Computed values

Mo(110) (clean surface), reaction Al(iBu)3 → C12H26Al* + H* (by C-H scission; Al(iBu)3 = triisobutylaluminium) at a full inhibitor layer of butanethiol (bound by BuSH → C4H9S* + ½ H2; 5.9 per nm²), 1.54 nm² cell, gas at 10 Pa by transition-state theory on r2SCAN+rVV10 (remark: not checked against measurements; from a constrained structure, not a true saddle; the inhibitors move aside, over an unknown barrier; with estimated vibrations) → kB T² d ln k/dT for the reaction from the adsorbed state at 250 °C 3.31 eV, log10 of the prefactor of the reaction from the adsorbed state in s⁻¹ at 250 °C 11.9, base-10 logarithm of the unimolecular rate constant from the adsorbed state in s⁻¹ at 250 °C -20.0, log10 of the reactive sticking probability at 250 °C -33.8
Ru(0001) (clean surface), reaction C6H18NSi2* + H2 → SiMe3(NHSiMe3) + H* at a full inhibitor layer of hexamethyldisilazane (bound by SiMe3(NHSiMe3) → Si2C6H18N* + ½ H2; 1.9 per nm²), 1.57 nm² cell, gas at 10 Pa by transition-state theory on optB88-vdW//r2SCAN+rVV10 (remark: r2SCAN+rVV10 missed its lab check on layers' densities and losses; a barrierless path may exist; a higher saddle may lie on the way; the loss may only thin the layer) → common logarithm of the net per-site reaction rate in s⁻¹ at 150 °C, competition from other reactions ignored -1.4, common logarithm of the net per-site reaction rate in s⁻¹ at 250 °C, competition from other reactions ignored 0.3, common logarithm of the net per-site reaction rate in s⁻¹ at 350 °C, competition from other reactions ignored 0.8, common logarithm of the net per-site reaction rate in s⁻¹ at 450 °C, competition from other reactions ignored 1.2
amorphous HfO2 with 6.7 OH per nm², reaction HfCl4 → HfCl3* + Cl* at a full inhibitor layer of 1-hexyne (bound by BuCCH + OH* → C6H9* + H2O; 5.0 per nm²), less one molecule per cell,, 1.19 nm² cell, gas at 10 Pa by transition-state theory on optB88-vdW//r2SCAN+rVV10 (remark: not checked against measurements; from a constrained structure, not a true saddle; one patch of a glass that a learned potential made; the product can fall back, so it assumes a further step that takes 1 s; the top may be a constrained point on the way into the layer; with estimated vibrations) → common logarithm of the net per-site reaction rate in s⁻¹ at 150 °C, competition from other reactions ignored 1.1, common logarithm of the net per-site reaction rate in s⁻¹ at 250 °C, competition from other reactions ignored -1.4, common logarithm of the net per-site reaction rate in s⁻¹ at 350 °C, competition from other reactions ignored -3.3
Ge(100) (2×1) reconstructed surface with every dimer atom capped by one H, reaction MoO2Cl2 → MoO2Cl2* (in which the surface's Ge-Ge bond parts), 1.28 nm² cell by r2SCAN+rVV10 (remark: this method missed its lab check on barriers) → activation barrier from the adsorbed state 1.36 eV, transition-state level, with the zero of energy at the separated reactants 0.89 eV